Simulation summary

LuAl3O6 (space group R3) by PBE0@PBE => computed width of the largest electronic gap close to EF 7.757 eV, computed gap between the highest occupied and lowest unoccupied levels 7.757 eV